ωB97M-V//ωB97X-D3(BJ) gives the reaction NbO(NH2)2(g) + e⁻ → Nb(NH2)2⁺(g) + O⁻(g) + e⁻ (remark: not checked against measurements; unsure, as CCSD(T) disagrees) a thermochemical threshold energy at 0 K of 12.59 eV.

r2SCAN with half a core hole predicts that an O atom (of a hydroxyl; neighbours Zn at 1.98 Å (which has 4 O), Zn at 1.99 Å (5 O), In at 2.13 Å (5 O); H at 1.030 Å; 1.03 Å from the defect) at interstitial H (charge +1; as a hydroxyl; nearest metals Zn at 2.4 Å, Zn at 2.5 Å, Zn at 2.6 Å, Ga at 2.6 Å and In at 2.6 Å) in InGaZnO4 quenched into the amorphous state at 270 K ps⁻¹ (1 eV broadening, energy scale calibrated to ZnO's measured peak) (remark: not checked against measurements; a learned potential made the glass) has a peak cross-section of the O K-edge absorption (1st of 2 peaks) of 0.68 Mb and a peak cross-section of the O K-edge absorption (2nd of 2 peaks) of 1.66 Mb.

GGA-PBEsol predicts that the Σ17 (334)[1-10] symmetric tilt grain boundary in CsCl-type RhAl (remark: not checked against measurements; a lower structure may exist) has a work of separation of 3.28 J/m².

HSE06-D3(BJ)//r2SCAN+rVV10 with a ωB97M-V cluster correction gives the reaction O-H* + SiH3(NSi2H6) → O-SiH2(NSi2H6)* + H2 (first ligand exchange) on α-cristobalite SiO2(101) with a single-silanol density of 4.9 nm⁻² (1.63 nm² cell) (remark: r2SCAN+rVV10 missed its lab check on barriers) an activation barrier (from the adsorbed state) of 1.55 eV, a transition-state energy (relative to the separated reactants) of 0.91 eV and a reverse barrier (from the adsorbed products) of 2.34 eV.